{"compound": "(0 1 0)-oriented Co2FeB surface", "space_group": "Pnma", "system": "film thickness 16.3 Å", "method": "HISS", "remark": "doubtful: the cells may be in different spin or electronic states, so their differences needn't come from the stated change", "total magnetic moment per atom [μB/atom]": 1.53}
{"compound": "(1 0 0)-oriented PdCo6 surface", "space_group": "I4/mmm", "system": "film thickness 6.3 Å", "method": "N12", "total magnetic moment per atom [μB/atom]": 1.49}
{"compound": "AlPrGe", "space_group": "I4_1md", "method": "PBEsol", "E_form [eV per atom]": -0.62}
{"compound": "Sc2YN3", "space_group": "P2_1/m", "method": "MACE-MPA-0 (machine-learned potential)", "Voigt–Reuss–Hill shear modulus [GPa]": 145.1, "Hill-averaged Young's modulus [GPa]": 345.7, "VRH Poisson's ratio": 0.191, "v_L (polycrystal) [km/s]": 8.873, "v_t (polycrystal) [km/s]": 5.484, "Debye temperature from elastic wave velocities [K]": 772.5}
{"compound": "In2V3HfC2", "space_group": "P3m1", "method": "PBEsol", "DOS near E_F (about ±0.4 eV) [states/eV per atom]": 0.628}
{"compound": "LuTaO4 (lutetium tantalate)", "space_group": "C2/m", "system": "(0 0 1) surface plane, film thickness 13.4 Å", "method": "HSEsol+SOC", "ionization potential (IP) [eV]": 8.51}
{"compound": "(1 1 0)-oriented ZnCrZr2 surface", "space_group": "P4/mmm", "system": "film thickness 4.6 Å", "method": "r²SCAN", "remark": "doubtful: the reference from which the result counts may be unsound", "E_surf [J/m²]": 1.46}
{"compound": "(1 0 0)-oriented AuSrP surface", "space_group": "I4_1md", "system": "film thickness 10.7 Å", "method": "WC", "DOS near E_F (about ±0.2 eV) [states/eV per atom]": 0.265}
{"compound": "BaSi2 (barium disilicide)", "space_group": "P4_332", "system": "europium at the barium position, substituted fraction x = 1/8", "method": "r²SCAN", "net μ_spin per cell [μ_B]": 7, "largest local spin magnetic moment μ_spin [μ_B]": 6.937}
{"compound": "stannite-type copper cadmium tin selenide", "system": "sodium at the copper position, substituted fraction x = 1/8", "method": "HSE06", "computed highest occupied to lowest unoccupied eigenvalue gap [eV]": 0.718}
{"compound": "ZnMg3Ca2", "space_group": "R-3m", "system": "indium at the zinc position, substituted fraction x = 1/4", "method": "mBEEF", "remark": "doubtful: it includes the strain energy of another functional's geometry", "substitutional energy [eV]": -0.74}
{"compound": "Magnéli phase Ti6O11", "space_group": "P-1", "system": "F substituting for O (site 1 of 11), 1 in 22", "method": "r²SCAN", "DOS near E_F (about ±0.4 eV) [states/eV per atom]": 0.420, "DOS spin polarization near E_F [%]": 63.70, "net μ_spin per cell [μ_B]": 5, "largest local spin magnetic moment μ_spin [μ_B]": 0.482}
{"compound": "MnV2Zr", "space_group": "Immm", "method": "r²SCAN", "bulk modulus B_0 [GPa]": 167}
{"compound": "Sc2Ti2Cu8In3Ga", "space_group": "I4/mmm", "method": "PBEsol", "computed E_g [eV]": 0.00}
{"compound": "BeAcGeH", "space_group": "P3m1", "system": "neutral H vacancy, 36-atom cell", "method": "HSE06", "remark": "doubtful: the moment doesn't fit the electron count, so bands are partly filled on this k-mesh", "computed highest occupied to lowest unoccupied eigenvalue gap [eV]": 0.000, "net μ_spin per cell [μ_B]": 0.750, "largest local spin magnetic moment μ_spin [μ_B]": 0.045}
{"compound": "delta-tungsten mononitride", "space_group": "P-6m2", "system": "lanthanum at the tungsten position, 5.56% La-doped", "method": "PBEsol", "DOS near E_F (about ±0.4 eV) [states/eV per atom]": 0.406}
{"compound": "Ga3AgAu4La2", "space_group": "C222", "method": "r²SCAN", "DOS near E_F (about ±0.4 eV) [states/eV per atom]": 0.542}
{"compound": "NiRu5Nb4", "space_group": "C2/m", "method": "r²SCAN", "average volume per atom [Å3/atom]": 15.1}
{"compound": "(1 1 0)-oriented Sr3BaS4 surface", "space_group": "P4/mmm", "system": "film thickness 15.2 Å", "method": "r²SCAN", "E_surf [J/m²]": 0.40}
{"compound": "K2NiF4-type distrontium ruthenate", "system": "sodium at the strontium position, substituted fraction x = 1/10", "method": "PBEsol", "DOS near E_F (about ±0.4 eV) [states/eV per atom]": 0.466}
{"compound": "(1 1 0)-oriented Ni2TaHf3 surface", "space_group": "Fmm2", "system": "film thickness 8.8 Å", "method": "r2SCAN+rVV10", "DOS near E_F (about ±0.2 eV) [states/eV per atom]": 0.996}
{"compound": "Zr6Hf2ON", "space_group": "Fm-3m", "method": "HSE06", "E_form [eV per atom]": -0.96}
{"compound": "Ti3Al (trititanium aluminide)", "space_group": "I4/mmm", "system": "(1 0 0) surface plane, film thickness 7.9 Å", "observed": "bulk Ti3Al (P63/mmc): band gap 0 eV (metallic, no gap)", "method": "HSE12s", "computed E_g [eV]": 0.00}
{"compound": "ScTiIrCo", "space_group": "F-43m", "system": "Nb substituting for Ti, 1 in 8", "method": "r²SCAN", "substitutional energy [eV]": 0.85}